Simulation summary

compound & space group & functional & remark & formation energy [eV/atom] \\
\hline
BaCdSn$_2$Te$_4$ & P2/m & r²SCAN & - & -0.67 \\
K$_3$Rb$_3$S$_2$Se$_3$Te & R3 & LDA & doubtful: it includes the strain energy of another functional's geometry & -0.92 \\
OS$_2$W & P6/mmm & HSE & - & -0.65 \\
AlLuO$_6$Y$_2$ & R$\bar{3}$ & r2SCAN+D3(BJ) & doubtful: it includes the strain energy of another functional's geometry & -3.69 \\
Br$_3$Cs$_4$I & Cmmm & WC & doubtful: it includes the strain energy of another functional's geometry & -1.85 \\
MgScTa & I4mm & TM & doubtful: it includes the strain energy of another functional's geometry & 0.14 \\
In2IBr & P-1 & HSE06+D3(BJ) & doubtful: it relaxed to a cell whose proportions differ from the given one's by over 8% & -0.67 \\
Ca3Li2Zn2P4 & P-3m1 & r2SCAN+SOC & - & -1.01 \\
InPd$_7$ & I4/mmm & GGA-PBEsol & - & -0.23 \\
Ni$_5$Ti & Cmmm & r2SCAN+rVV10 & - & -0.26 \\
AsPt$_5$Si & P4/mmm & GGA-PBEsol & - & -0.26 \\
AuC4N3 & Ima2 & r2SCAN+D3(BJ) & - & 0.52 \\
CrP$_4$ & Immm & GGA-PBEsol & - & 0.06 \\
GaInPd$_2$ & Fm$\bar{3}$m & GGA-PBEsol & - & -0.53 \\
F$_6$LiRbZn & P312 & MS2 & doubtful: it includes the strain energy of another functional's geometry & -1.95 \\
SSb$_4$Se$_3$Te$_2$ & R3m & rVV10 & - & -0.21 \\
CrPdFe3Ni & R3m & GGA-PBEsol & doubtful & 0.07 \\
SrNa2SiSSe3 & Cm & GGA-PBEsol & - & -1.19 \\
CdMg$_2$SSe$_3$Zn & Cm & PBEsol+D3(BJ) & doubtful: it includes the strain energy of another functional's geometry & -0.91 \\
Al$_2$CO & R$\bar{3}$m & LDA & - & -1.41 \\
As$_3$BGa$_4$Sb$_2$ & R3m & LAK & doubtful: it includes the strain energy of another functional's geometry & -0.10 \\
C$_2$SbTi$_4$Zn & P$\bar{6}$m2 & vdW-DF-cx & - & -0.69 \\
InIr$_2$W & P4/mmm & PET-MAD-S 1.6 (machine-learned potential) & - & -0.24 \\
NbReTa$_2$ & Fm$\bar{3}$m & r²SCAN & - & -0.28 \\
GaAl3Sb4 & Pmm2 & GGA-PBEsol & - & -0.12 \\
AlAuSc$_2$ & P4/mmm & r²SCAN & - & -0.67 \\
TiRhPtAl & I-4m2 & r2SCAN-L & - & -0.98 \\
YAgTe2 & P2/m & rMS-RPBEl & - & -0.97 \\
YScCSe & P-3m1 & PET-MAD-S 1.6 (machine-learned potential) & - & -1.39 \\
BaCCaF$_2$O$_3$ & P6$_3$/mmc & GGA-PBEsol & - & -2.92 \\
TaNb5N3 & Cm & GGA-PBEsol & - & -1.07 \\
P$_2$Rh$_2$Sr & P3$_2$21 & GGA-PBEsol & - & -1.04 \\